Calculated properties

Si(111):H, reaction Si2H6(g) + H* → Si2H5* + H2(g) (exchange with a surface group; the molecule's Si atom gives one of its own H atoms to the leaving group, and takes the surface's) at a surface Si atom, slab area 1.15 nm² per cell by r2SCAN+rVV10 => Si-Si distance at the transition state (a bond that the reaction forms) 4.36 Å, TS bond length of the new Si-H bond 3.16 Å, H-H distance at the transition state (a bond that the reaction forms) 1.06 Å, Si-H distance at the transition state (a bond that the reaction breaks, shortest of 3) 1.49 Å, Si-H distance at the transition state (a bond that the reaction breaks, longest of 3) 1.65 Å, transition-state ν_imag (lower bound) 738 cm^-1